| crystal | space group | case | functional | remark | result |
|---|---|---|---|---|---|
| Mg$_{2}$O$_{8}$P$_{2}$Sr | R3m, #160 | - | SevenNet-l3i5 (machine-learned potential) | - | atomic volume 11.5 A^3/atom |
| MgLi2SiTe4 | I-4, no. 82 | on the lattice of Li2MgGeTe4 | LDA+SOC | - | calculated energy band gap 1.43 eV |
| C$_{2}$Si$_{3}$ | Imma, #74 | - | LAK | doubtful | DOS within ~0.2 eV of E$_{F}$ 0.149 states/eV per atom |
| LuCuCoP2 | I-4m2 | - | PBEsol | doubtful | real part of the complex refractive index at 589 nm 2.983 |